First-principles data

crystal	space group	system	theory	density of states within about 0.4 eV of the Fermi level [states/eV per atom]
CaCoIn	Pnma, orthorhombic	at 1.5 GPa	HSE06	0.589
Ge7Si6C	R3m	-	PBEsol	0.088